{"compound": "PbSe (lead selenide)", "space_group": "Pm-3m", "system": "at 2 gigapascals", "method": "SCAN", "average v_F [10⁵ m/s]": 4.985}